monoclinic nickel platinum telluride NiPt₂Te₆ (C2/m, No. 12) by HSE06 -> theoretical band gap with SOC 0.00 eV
cubic chromium tin sulfide Cr₄SnS₈ (F4̄3m, No. 216) by r2SCAN -> elastic stiffness constant C11 91.1 GPa, elastic stiffness constant C12 45.1 GPa, elastic stiffness constant C44 41.9 GPa
monoclinic copper chromium niobium sulfide Cu₂Cr₃NbS₈ (C2, No. 5) by r2SCAN -> magnetic moment per atom 0.00 Bohr magnetons per atom
NiRh3B2 (C2/m) by r2SCAN -> enthalpy of formation -0.30 eV/atom
Mg4RhBi (C2/c) by HSE06 -> theoretical band gap with SOC 0.00 eV
CrMn3Ir12 (P4/mmm) by r2SCAN -> ρλ along the worst axis 14.4 ×10⁻¹⁶ Ω m², current spin polarization 11 %
monoclinic InNa₂AsTe₄ (P2/m, No. 10) by r2SCAN+rVV10 -> enthalpy of formation -0.55 eV/atom
monoclinic sodium lithium uranium telluride Na₃LiU₂Te₆ (C2/m, No. 12) by r2SCAN+rVV10 -> U 6d orbital occupancy per atom 2.4, U 5f orbital occupancy per atom 3.0, barycentre of the filled part of the U 5f band referenced to the valence band edge E_v -0.67 eV, Te 5s orbital occupancy per atom 1.7, barycentre of the filled part of the Te 5s band referenced to the valence band edge E_v -10.44 eV, Te 5p orbital occupancy per atom 4.6
trigonal thallium strontium cadmium fluoride Tl₃SrCd₂F₉ (P3̄m1, No. 164) by r2SCAN -> in-plane (ab) hole effective mass 3.5 m_e, m_h* along c 9.1 m_e
monoclinic SnSbTe₄ (C2/m, No. 12), 121Sb Mössbauer spectrum by r2SCAN+rVV10 -> Sb isomer shift δ (vs. InSb) -4.31 mm/s, quadrupolar coupling constant at the Sb nucleus -3.53 mm/s, V_zz(Sb) 8.04 ×10²¹ V/m², EFG asymmetry (Sb) 0.13
tetragonal Ti-Fe-Pt compound TiFePt₂ (P4/mmm, No. 123) by r2SCAN -> unsigned on-site spin magnetic moment (Ti, w/ SOC) 0.77 μ_B, unsigned on-site spin magnetic moment (Fe, w/ SOC) 2.85 μ_B, net μ_spin (SOC) 1.98 μB per formula unit
LaSc2Co (P4/mmm) by r2SCAN -> V_zz(La) -19.1 ×10²¹ V/m², EFG asymmetry (La) 0.00, magnitude of the La quadrupole coupling constant 95.2 MHz, highest nuclear quadrupole resonance frequency of lanthanum 20.4 MHz, V_zz(Sc) 0.35 ×10²¹ V/m², EFG asymmetry (Sc) 0.00
hexagonal yttrium iron nitride Y₂Fe₁₇N₃ (P6₃/mmc, No. 194) by r2SCAN -> Y 4d orbital occupancy per atom 2.1, mean energy of the filled yttrium 4d states measured from the Fermi level -2.65 eV, Fe 3d orbital occupancy per atom 6.7, mean energy of the filled iron 3d states measured from the Fermi level -2.64 eV, N 2p orbital occupancy per atom 4.3, mean energy of the filled nitrogen 2p states measured from the Fermi level -5.55 eV
rhombohedral Ca-Pd-Cu compound Ca₃PdCu₈ (R3m, No. 160) by r2SCAN -> mean atoms-in-molecules (AIM) basin volume for Ca 12.8 Å^3, mean atoms-in-molecules (AIM) basin volume for Pd 21.0 Å^3, mean atoms-in-molecules (AIM) basin volume for Cu 16.1 Å^3
tetragonal Y-Sc-Al compound YSc₂Al (P4/mmm, No. 123) by r2SCAN -> unscreened Drude plasma energy 3.01 eV, lowest bare plasma energy over all polarisations 2.84 eV, position of the lowest plasmon resonance 12.96 eV, −ε′/ε″ (633 nm) 0.54, solar energy absorption of an opaque layer 41 %, VLT (10 nm film) 34 %
LaRu2AsP (I4mm) by r2SCAN -> volume 18.4 Å³ per atom